crystal; case; functional; remark; result
N on O's site in amorphous InGaZnO4 of low density (5.53 g/cm³); at an O site originally bonded to Ga at 1.86 Å, Zn at 1.96 Å, In at 2.11 Å, Fermi level at the conduction band minimum, against ½N2 and ½O2; HSE06 (relaxed in HSE06); "a learned potential made the glass; not checked against measurements, and a related check on crystals missed; one site in one model"; "defect formation energy E^f[X^q] for q = +1 5.39 eV; defect formation energy E^f[X^q] for q = 0 4.49 eV; defect formation energy E^f[X^q] for q = -1 3.59 eV"
MoO(PhMe) adsorbed on Mo(110); -; rev-vdW-DF2; this method missed its lab check; formation energy relative to Mo(s), CH4(g), H2O(g) and H2(g) 3.75 eV
CH2C(O)CHCC adsorbate on Ru(10-11); -; RPBE//rev-vdW-DF2; the same calculation in rev-vdW-DF2 missed its lab check; energy of formation from CH4(g), H2O(g) and H2(g) 6.50 eV
CCHCHCO adsorbed on Rh(111) with an O precoverage of 6.0 nm⁻²; 1.01 nm² cell; optB88-vdW//rev-vdW-DF2; "the same calculation in rev-vdW-DF2 missed its lab check on clean surfaces; the layer rearranges into a higher form than its reference, and a lower one may exist"; "energy of formation from CH4(g), H2O(g) and H2(g) 5.11 eV; ΔE_ads relative to the clean surface (positive = weaker adsorption) 0.83 eV"
Ir(C2H5)Cl2 adsorbate on Ir(111); -; r2SCAN+rVV10//rev-vdW-DF2; "the same calculation in rev-vdW-DF2 missed its lab check; some starts fell apart, so it may be short-lived"; formation energy relative to Ir(s), CH4(g), HCl(g) and H2(g) 0.03 eV